Calculated properties

Q: What does RPBE on r2SCAN+rVV10 geometries give for the Mo/o-ZrO2/Mo stack in short circuit ((001)-oriented Pca2_1 film, (110)-oriented metal) (monodomain film of 8 cation layers, body-centered cubic molybdenum strained to match it, abrupt interfaces, cubic fluorite as the nonpolar reference) (remark: the same calculation in r2SCAN+rVV10 missed its lab check; includes any change in the interface's bonding)?
A: The change in the electron barrier on polarization switching (pointing away from the electrode minus toward it) is 0.19 eV.

Task: estimate the PBEsol with a finer k-mesh on r2SCAN+rVV10 geometries result for a BaTiO3(001) thin-film capacitor (polar tetragonal P4mm phase) with VN(001) electrodes at zero bias (short circuit) (17 cation planes thick, ending in TiO2, rock-salt VN strained to fit the film, abrupt single-domain model) (remark: the same calculation in r2SCAN+rVV10 missed its lab check; carriers spilled into the film in r2SCAN+rVV10, so barriers and fields reflect a pinned band edge, not the interface; includes any change in the interface's bonding).
Answer: change in the electron barrier on polarization switching (pointing away from the electrode minus toward it) 0.11 eV

Q: What does r2SCAN+rVV10 give for tetragonal (P4mm) KNbO3(001) sandwiched between SrO-terminated SrIrO3(001) electrodes under short-circuit conditions (17 cation planes with NbO2 outermost, SrIrO3 (Pm-3m perovskite) strained to the film's in-plane cell, sharp-interface monodomain model) (remark: this method missed its lab check; sensitive to the k-mesh; carriers spilled into the film in r2SCAN+rVV10, so barriers and fields reflect a pinned band edge, not the interface; includes any change in the interface's bonding)?
A: The change in the electron barrier on polarization switching (pointing away from the electrode minus toward it) is 0.59 eV, the change in the electron barrier on polarization switching (pointing away from the electrode minus toward it, scaled to a thick film) is 0.84 eV and the effective screening length is 0.099 Å.

Q: What does RPBE on r2SCAN+rVV10 geometries give for tetragonal (P4mm) BaTiO3(001) sandwiched between short-circuited Pt(001) electrodes (13 cation planes thick, ending in TiO2, fcc Pt strained to fit the film, abrupt single-domain model) (remark: the same calculation in r2SCAN+rVV10 missed its lab check; carriers spilled into the film in r2SCAN+rVV10, so barriers and fields reflect a pinned band edge, not the interface; includes any change in the interface's bonding)?
A: The change in the electron barrier on polarization switching (pointing away from the electrode minus toward it) is 0.48 eV.

Q: What does LDA on r2SCAN+rVV10 geometries give for an MFM capacitor at V = 0 (film: Pca21 ZrO2 (001), both electrodes: TaC (111) with C termination) (abrupt monodomain MFM stack, ferroelectric of 8 cation layers, rs-TaC strained to its lattice, P with respect to cubic fluorite) (remark: the same calculation in r2SCAN+rVV10 missed its lab check; an electrode reconstructed; includes any change in the interface's bonding)?
A: The change in the electron barrier on polarization switching (pointing away from the electrode minus toward it) is -0.02 eV.

Q: What does RPBE on r2SCAN+rVV10 geometries give for a shorted capacitor of wurtzite Al0.67Sc0.33N (0001) on Ti-ended TiN(111) and under Al(111) (8 cation planes thick, ordered alloy with zigzag chains of the rarer cation, rock-salt TiN and fcc Al strained to fit the film, abrupt single-domain model, at the bottom electrode) (remark: the same calculation in r2SCAN+rVV10 missed its lab check; the bottom electrode is strained by up to 5.6%; an electrode reconstructed; includes any change in the interface's bonding)?
A: The change in the electron barrier on polarization switching (pointing away from the electrode minus toward it) is -1.11 eV.

Q: What does TASK on r2SCAN+rVV10 geometries give for a shorted capacitor of tetragonal (P4mm) PbTiO3 (001) between SrO-ended SrIrO3(001) electrodes (17 cation planes thick, ending in TiO2, cubic perovskite SrIrO3 strained to fit the film, abrupt single-domain model) (remark: the same calculation in r2SCAN+rVV10 missed its lab check; carriers spilled into the film in r2SCAN+rVV10, so barriers and fields reflect a pinned band edge, not the interface; includes any change in the interface's bonding)?
A: The change in the electron barrier on polarization switching (pointing away from the electrode minus toward it) is 1.66 eV.

Q: What does PBEsol with a finer k-mesh on r2SCAN+rVV10 geometries give for a shorted capacitor of polar (Pca21) ZrO2 (001) between Ag(111) electrodes (8 cation planes thick, fcc Ag strained to fit the film, abrupt single-domain model, polarization counted from cubic fluorite) (remark: the same calculation in r2SCAN+rVV10 missed its lab check; the electrode is strained by up to 5.3%; includes any change in the interface's bonding)?
A: The change in the electron barrier on polarization switching (pointing away from the electrode minus toward it) is 0.16 eV.

Task: estimate the RPBE on r2SCAN+rVV10 geometries result for tetragonal (P4mm) PbTiO3(001) sandwiched between short-circuited Ir(001) electrodes (17 cation planes thick, ending in TiO2, fcc Ir strained to fit the film, abrupt single-domain model) (remark: the same calculation in r2SCAN+rVV10 missed its lab check; carriers spilled into the film in r2SCAN+rVV10, so barriers and fields reflect a pinned band edge, not the interface; includes any change in the interface's bonding).
Answer: change in the electron barrier on polarization switching (pointing away from the electrode minus toward it) 0.75 eV

Task: estimate the RPBE on r2SCAN+rVV10 geometries result for a shorted capacitor of polar (Pca21) HfO2 (001) between RhAl(110) electrodes (8 cation planes thick, CsCl-type RhAl strained to fit the film, abrupt single-domain model, polarization counted from cubic fluorite) (remark: the same calculation in r2SCAN+rVV10 missed its lab check; includes any change in the interface's bonding).
Answer: change in the electron barrier on polarization switching (pointing away from the electrode minus toward it) -0.36 eV

Task: estimate the RPBE on r2SCAN+rVV10 geometries result for a short-circuited MIM structure (insulator: wurtzite AlN(0001), electrodes: CoAl(110)) (idealized single-domain stack with sharp interfaces, film of 8 cation planes, its in-plane lattice imposed on CoAl (CsCl prototype)) (remark: the same calculation in r2SCAN+rVV10 missed its lab check; includes any change in the interface's bonding).
Answer: change in the electron barrier on polarization switching (pointing away from the electrode minus toward it) -0.50 eV

Q: What does LDA on r2SCAN+rVV10 geometries give for a PbTiO3(001) thin-film capacitor (polar tetragonal P4mm phase) with TiN(001) electrodes at zero bias (short circuit) (16 cation planes thick, ending in TiO2 below and PbO above, rock-salt TiN strained to fit the film, abrupt single-domain model, at the top electrode) (remark: the same calculation in r2SCAN+rVV10 missed its lab check; the electrode is strained by up to 8.1%; sensitive to the k-mesh; carriers spilled into the film in r2SCAN+rVV10, so barriers and fields reflect a pinned band edge, not the interface; includes any change in the interface's bonding)?
A: The change in the electron barrier on polarization switching (pointing away from the electrode minus toward it) is 0.13 eV.